Task: estimate the revTPSS result for Li3AgH8N4 (I-4) (biaxial ε∥ = +1.5%, (001) plane).
Answer: conduction-band effective mass 0.51 mₑ

Q: What does DFT-PBE give for ordered GeS0.5Se0.5 (Pmn21)?
A: The conduction-band effective mass is 0.27 mₑ.

Q: What does DFT (LDA) give for Al4Te2SeS (Cm)?
A: The conduction-band effective mass is 0.34 mₑ.

Experiment gives CuAlS2 (I-42d) an electron mass of 0.12 m_e (single crystal, exciton reflectivity analysis).
Task: estimate the DFT-PBEsol result for CuAlS2 (R-3m).
Answer: conduction-band effective mass 0.38 mₑ